Simulation summary

Q: What does PBEsol give for the (11-20) surface of AlB2-type HfB2 [P6/mmm] (9.4 Å film)?
A: The density of states within about 0.2 eV of the Fermi energy is 0.477 states/eV per atom.

Q: What does PBEsol give for the (001) surface of TiWAl [Fmm2] (14.0 Å film)?
A: The density of states within about 0.2 eV of the Fermi energy is 1.111 states/eV per atom.

Q: What does LDA give for a (100)-oriented film of WGeSi (about 8 Å thick)?
A: The density of states within about 0.2 eV of the Fermi energy is 0.544 states/eV per atom.

Q: What does PBEsol give for the hexagonal MoC(10-10) surface [P6_3/mmc, #194] (7.5 Å film)?
A: The density of states within about 0.2 eV of the Fermi energy is 0.418 states/eV per atom.

Task: estimate the LDA result for the (001) surface of Mn [Fm-3m] (10.5 Å film) (remark: doubtful).
Answer: density of states within about 0.2 eV of the Fermi energy 1.830 states/eV per atom

Task: estimate the PBEsol result for the L10 NiFe(110) surface [P4/mmm, #123] (3.5 Å film).
Answer: density of states within about 0.2 eV of the Fermi energy 1.032 states/eV per atom, spin polarization near the Fermi level -63.15 % and largest atomic spin magnetic moment 2.858 μ_B

Q: What does PBEsol give for the η-Fe2C(001) surface (5.6 Å film)?
A: The density of states within about 0.2 eV of the Fermi energy is 0.887 states/eV per atom, the spin polarization near the Fermi level is -56.82 % and the largest atomic spin magnetic moment is 2.111 μ_B.

Q: What does PBEsol give for a 2D sheet of monoclinic TiSnSe4 [C2/m, #12] (3 layers)?
A: The density of states within about 0.2 eV of the Fermi energy is 0.261 states/eV per atom.

Q: What does rSCAN give for a (001)-oriented film of Al (about 10 Å thick, with In for the outermost Al)?
A: The density of states within about 0.2 eV of the Fermi energy is 0.395 states/eV per atom.

Q: What does PBE give for the (001) surface of Mg2Zn [C2/c] (12.4 Å film)?
A: The density of states within about 0.2 eV of the Fermi energy is 0.359 states/eV per atom.

Q: What does optB88-vdW give for a 2D sheet of hexagonal TaSe2 [P6_3/mmc, #194] (1 layer)?
A: The density of states within about 0.2 eV of the Fermi energy is 0.816 states/eV per atom.

Task: estimate the PBE result for the (110) surface of MnCo2Ge [Fm-3m] (4.0 Å film).
Answer: density of states within about 0.2 eV of the Fermi energy 1.048 states/eV per atom, spin polarization near the Fermi level 7.93 % and largest atomic spin magnetic moment 3.264 μ_B